DFT results

Calculations on Mn6FeCo3Ge6 (P312) with MACE-MPA-0 (machine-learned potential) yield a shear modulus (VRH average) of 66.18 GPa, a Young's modulus E in the Hill approximation of 165.5 GPa, a highest phonon frequency at q = 0 for the cell used in the calculation of 319.3 1/cm, an energy of mixing ΔE_mix (reference states: Mn3Fe2Ge3 and Mn3Co2Ge3, both in space group P63/mcm) of 1.405 meV atom⁻¹, an isotropic Poisson ratio (VRH) of 0.251 and an aggregate compressional wave velocity VP of 4.984 km/s.